Simulation summary

Q: What does SCAN give for K₂PbBi₂ (Ibam)?
A: The average DOS within approximately ±0.4 eV of the Fermi level is 0.532 states/eV per atom.

Q: What does HSE06 give for ordered GaTe₀.₅Se₀.₅ (R3̄m)?
A: The lowest ω_opt(Γ) (< 0 if imaginary) is 69.02 cm^-1.

Q: What does r2SCAN give for BaGa₂SiN₄ (I4̄2m)?
A: The conduction-band effective mass is 0.17 m_e.

Q: What does DD-RSH-CAM give for RbCaSb (P4/nmm)?
A: The calculated minimum vertical band gap is 2.499 eV.

Q: What does LDA give for Pt4Ni (I4/m)?
A: The magnetic moment per atom is 0.11 Bohr magnetons per atom.

Task: estimate the MACE-MPA-0 (machine-learned potential) result for In₂ZnSiN₄ (Pm).
Answer: formation enthalpy -0.24 eV atom⁻¹

Q: What does HSE06 give for NaVNiAs₂ (I4̄m2)?
A: The average DOS within approximately ±0.2 eV of the Fermi level is 0.161 states/eV per atom.

Task: estimate the HSE06 result for AlInSbBi (Pmm2).
Answer: calculated minimum vertical band gap 0.186 eV

Q: What does HSE06 give for MgZn₃Hg₂S₅Se (Cm)?
A: The calculated minimum vertical band gap is 1.634 eV.

Q: What does PBEsol give for Zr₄MoPd (P4/mmm)?
A: The average DOS within approximately ±0.2 eV of the Fermi level is 1.167 states/eV per atom, the isotropically averaged Drude plasma energy is 4.628 eV, the unscreened plasma energy in the basal plane is 4.909 eV, the intraband plasma energy for polarisation parallel to the c axis is 4.007 eV, the ρ × λ (directional average) is 8.845 10⁻¹⁶ Ω m² and the resistivity–mean free path product in the basal plane is 7.651 10⁻¹⁶ Ω m².

Task: estimate the r2SCAN result for ScTiZr₆Cu₄ (I4mm).
Answer: formation enthalpy -0.12 eV atom⁻¹

Task: estimate the PBEsol result for strontium dibromide (P4₂/mnm) (remark: without LO-TO splitting).
Answer: highest optical phonon frequency at Γ 145 cm^-1

Task: estimate the PBE0 result for lithium antimony hexafluoride (Fm3̄m).
Answer: calculated minimum vertical band gap 8.247 eV

Task: estimate the PBEsol result for CaMnCr₄Se₈ (F4̄3m).
Answer: magnetic moment per atom 1.21 Bohr magnetons per atom

Q: What does SevenNet-l3i5 (machine-learned potential) give for CoInO4 (P21/c)?
A: The mean atomic volume is 11.5 Å³/atom.

Task: estimate the LDA result for HfSnS₂Te₂ (P3m1).
Answer: average DOS within approximately ±0.2 eV of the Fermi level 0.548 states/eV per atom